DFT results

[GGA-PBEsol] RhZn2Ga [P63/mmc], neutral Rh antisite on the Ga site (Rh_Ga), 32-atom cell, from the pure elements (remark: doubtful): E_f = -0.16 eV
[r²SCAN] (001) Au3Sn2Ge2 surface [C2/m], 6.2 Å film: calculated E_gap = 0.00 eV